glassy GeSe2, one N2 molecule by transition-state theory on PBE0-D3(BJ) on r2SCAN+rVV10 geometries (remark: not checked against measurements; a learned potential made the glass; uncertain by an order of magnitude or more; a real film may be far more permeable; in some cells the top is approximate, as no saddle converged) → log10 of the permeability in mol/(m s Pa) (dilute gas, 25 °C, median over 5 cells) -24.9, log10 of the permeability in mol/(m s Pa) (dilute gas, 200 °C, median over 5 cells) -21.1, log10 of the permeability in mol/(m s Pa) (dilute gas, 400 °C, median over 5 cells) -19.1
a-SiOₓ (x = 1.5, Si44O66 model), one HF molecule, at one cell's bottleneck, in a ring of 7 Si and 5 O atoms, centred 2.05 Å from the nearest atom of the undisturbed glass, closest contact H to O 1.43 Å by transition-state theory on r2SCAN+rVV10 (remark: not checked against measurements; the glass is a bond-switching model; may hold only below about 10^2 Pa; uncertain by an order of magnitude or more; a real film may be far more permeable) → log10 of the permeability in mol/(m s Pa) (that cell's, dilute gas, 25 °C) -19.2
glassy Zr2Al2O7, one Ar atom, at one cell's bottleneck, in a ring of 2 Al, 3 Zr and 5 O atoms, centred 1.29 Å from the nearest atom of the undisturbed glass, closest contact Ar to O 2.43 Å by transition-state theory on r2SCAN+rVV10 (remark: not checked against measurements; a learned potential made the glass; bonds of the glass change; a lower path may be missing; uncertain by an order of magnitude or more; a real film may be far more permeable) → log10 of the permeability in mol/(m s Pa) (that cell's, dilute gas, 25 °C) -111.1, log10 of the permeability in mol/(m s Pa) (that cell's, dilute gas, 200 °C) -75.4, log10 of the permeability in mol/(m s Pa) (that cell's, dilute gas, 400 °C) -57.3
glassy GeS2, one CH4 molecule by transition-state theory on r2SCAN on r2SCAN+rVV10 geometries (remark: not checked against measurements; a learned potential made the glass; uncertain by an order of magnitude or more; a real film may be far more permeable; in some cells the top is approximate, as no saddle converged, or what the saddle joins is unconfirmed, or the barrier is only a lower bound for its path, or one of the path's saddles is unconfirmed, so the barrier may be too low) → log10 of the permeability in mol/(m s Pa) (dilute gas, 25 °C, median over 5 cells) -30.2, log10 of the permeability in mol/(m s Pa) (dilute gas, 200 °C, median over 5 cells) -24.3, log10 of the permeability in mol/(m s Pa) (dilute gas, 400 °C, median over 5 cells) -21.2
amorphous TiSi2O6, one H2O molecule, at one cell's bottleneck, in a ring of 1 Ti, 5 Si and 6 O atoms, centred 1.7 Å from the nearest atom of the undisturbed glass, closest contact H to O 1.68 Å by transition-state theory on r2SCAN+rVV10 (remark: not checked against measurements; a learned potential made the glass; uncertain by an order of magnitude or more; a real film may be far more permeable) → log10 of the permeability in mol/(m s Pa) (that cell's, dilute gas, 200 °C) -19.7, log10 of the permeability in mol/(m s Pa) (that cell's, dilute gas, 400 °C) -18.5, log10 of the permeability in mol/(m s Pa) (that cell's, dilute gas, 900 °C) -17.2
glassy In2O3, one H2 molecule, at one cell's bottleneck, in a ring of 4 In and 4 O atoms, centred 1.81 Å from the nearest atom of the undisturbed glass, closest contact H to O 1.89 Å by transition-state theory on r2SCAN+rVV10 (remark: not checked against measurements; a learned potential made the glass; bonds of the glass change; for the intact gas, which may also react with the glass; uncertain by an order of magnitude or more; a real film may be far more permeable) → log10 of the permeability in mol/(m s Pa) (that cell's, dilute gas, 25 °C) -42.6, log10 of the permeability in mol/(m s Pa) (that cell's, dilute gas, 200 °C) -31.9, log10 of the permeability in mol/(m s Pa) (that cell's, dilute gas, 400 °C) -26.5
a-SiOₓ (x = 1.75, Si40O70 model), one He atom by transition-state theory on PBE0-D3(BJ) on r2SCAN+rVV10 geometries (remark: not checked against measurements; the glass is a bond-switching model; uncertain by an order of magnitude or more; a real film may be far more permeable) → log10 of the permeability in mol/(m s Pa) (dilute gas, 25 °C, median over 5 cells) -17.3, log10 of the permeability in mol/(m s Pa) (dilute gas, 200 °C, median over 5 cells) -15.8, log10 of the permeability in mol/(m s Pa) (dilute gas, 400 °C, median over 5 cells) -15.0, log10 of the permeability in mol/(m s Pa) (dilute gas, 900 °C, median over 5 cells) -14.2
borosilicate glass with four B to 15 Si (modelled as Si30B8O72), one CO2 molecule, at one cell's bottleneck, in a ring of 6 Si, 2 B and 8 O atoms, centred 1.98 Å from the nearest atom of the undisturbed glass, closest contact C to O 2.32 Å by transition-state theory on r2SCAN+rVV10 (remark: not checked against measurements; the glass is a bond-switching model; may hold only below about 10^4 Pa; uncertain by an order of magnitude or more; a real film may be far more permeable) → log10 of the permeability in mol/(m s Pa) (that cell's, dilute gas, 25 °C) -28.9
amorphous Al3O3N, one Kr atom, at one cell's bottleneck, in a ring of 6 Al, 3 N and 3 O atoms, centred 1.59 Å from the nearest atom of the undisturbed glass, closest contact Kr to Al 2.43 Å by transition-state theory on r2SCAN+rVV10 (remark: not checked against measurements; a learned potential made the glass; bonds of the glass change; one of the path's saddles is unconfirmed, so the barrier may be too low; a lower path may be missing; uncertain by an order of magnitude or more; a real film may be far more permeable) → log10 of the permeability in mol/(m s Pa) (that cell's, dilute gas, 25 °C) -128.4, log10 of the permeability in mol/(m s Pa) (that cell's, dilute gas, 200 °C) -86.4, log10 of the permeability in mol/(m s Pa) (that cell's, dilute gas, 400 °C) -65.0
amorphous As2Se3, one CO2 molecule by transition-state theory on r2SCAN on r2SCAN+rVV10 geometries (remark: not checked against measurements; a learned potential made the glass; uncertain by an order of magnitude or more; a real film may be far more permeable; in some cells a lower path may be missing, or the top is approximate, as no saddle converged) → log10 of the permeability in mol/(m s Pa) (dilute gas, 25 °C, median over 5 cells) -37.2, log10 of the permeability in mol/(m s Pa) (dilute gas, 200 °C, median over 5 cells) -29.2, log10 of the permeability in mol/(m s Pa) (dilute gas, 400 °C, median over 5 cells) -25.0
glassy Ga2O3, one Ar atom, at one cell's bottleneck, in a ring of 5 Ga and 5 O atoms, centred 1.12 Å from the nearest atom of the undisturbed glass, closest contact Ar to O 2.57 Å by transition-state theory on r2SCAN+rVV10 (remark: not checked against measurements; a learned potential made the glass; bonds of the glass change; a lower path may be missing; uncertain by an order of magnitude or more; a real film may be far more permeable) → log10 of the permeability in mol/(m s Pa) (that cell's, dilute gas, 25 °C) -83.4, log10 of the permeability in mol/(m s Pa) (that cell's, dilute gas, 200 °C) -57.9, log10 of the permeability in mol/(m s Pa) (that cell's, dilute gas, 400 °C) -44.9
glassy InGaZnO4, one Ar atom, one amorphous cell, at the diffusion path's bottleneck, nearest atom 0.75 Å from its center in the gas-free matrix, minimum penetrant–matrix distance Ar–In 2.70 Å by transition-state theory on r2SCAN+rVV10 (remark: not checked against measurements; a learned potential made the glass; bonds of the glass change; the gas only turns or shifts at the saddle; a lower path may be missing; uncertain by an order of magnitude or more; a real film may be far more permeable) → log10 of the permeability in mol/(m s Pa) (that cell's, dilute gas, 25 °C) -88.1, log10 of the permeability in mol/(m s Pa) (that cell's, dilute gas, 200 °C) -60.8, log10 of the permeability in mol/(m s Pa) (that cell's, dilute gas, 400 °C) -46.9
amorphous HfAl2O5, one Ar atom by transition-state theory on r2SCAN on r2SCAN+rVV10 geometries (remark: not checked against measurements; a learned potential made the glass; uncertain by an order of magnitude or more; a real film may be far more permeable; in some cells the top is approximate, as no saddle converged, or one of the path's saddles is unconfirmed, so the barrier may be too low, or a lower path may be missing) → log10 of the permeability in mol/(m s Pa) (dilute gas, 25 °C, median over 5 cells) -108.5, log10 of the permeability in mol/(m s Pa) (dilute gas, 200 °C, median over 5 cells) -73.7, log10 of the permeability in mol/(m s Pa) (dilute gas, 400 °C, median over 5 cells) -56.1
glassy ZrSiO4, one H2O molecule, at one cell's bottleneck, in a ring of 2 Zr, 4 Si and 6 O atoms, centred 2.05 Å from the nearest atom of the undisturbed glass, closest contact H to O 1.90 Å by transition-state theory on r2SCAN+rVV10 (remark: not checked against measurements; a learned potential made the glass; bonds of the glass change; may hold only below about 10^-7 Pa; for the intact gas, which may also react with the glass; one of the path's saddles is unconfirmed, so the barrier may be too low; a lower path may be missing; uncertain by an order of magnitude or more; a real film may be far more permeable) → log10 of the permeability in mol/(m s Pa) (that cell's, dilute gas, 25 °C) -21.9
glassy LaAlO3, one N2 molecule by transition-state theory on PBE0-D3(BJ) on r2SCAN+rVV10 geometries (remark: not checked against measurements; a learned potential made the glass; uncertain by an order of magnitude or more; a real film may be far more permeable; in some cells a lower path may be missing, or the gas only turns or shifts at the saddle, or one of the path's saddles is unconfirmed, so the barrier may be too low, or what the saddle joins is unconfirmed, or the barrier is only a lower bound for its path, or the top is approximate, as no saddle converged) → log10 of the permeability in mol/(m s Pa) (dilute gas, 25 °C, median over 5 cells) -69.6, log10 of the permeability in mol/(m s Pa) (dilute gas, 200 °C, median over 5 cells) -49.5, log10 of the permeability in mol/(m s Pa) (dilute gas, 400 °C, median over 5 cells) -39.2
amorphous SiO2 of ordinary density, built by bond switching, one Xe atom, at one cell's bottleneck, in a ring of 7 Si and 7 O atoms, centred 2.25 Å from the nearest atom of the undisturbed glass, closest contact Xe to O 2.77 Å by transition-state theory on r2SCAN+rVV10 (remark: not checked against measurements; the glass is a bond-switching model; uncertain by an order of magnitude or more; a real film may be far more permeable) → log10 of the permeability in mol/(m s Pa) (that cell's, dilute gas, 25 °C) -57.4, log10 of the permeability in mol/(m s Pa) (that cell's, dilute gas, 200 °C) -41.6, log10 of the permeability in mol/(m s Pa) (that cell's, dilute gas, 400 °C) -33.6, log10 of the permeability in mol/(m s Pa) (that cell's, dilute gas, 900 °C) -25.5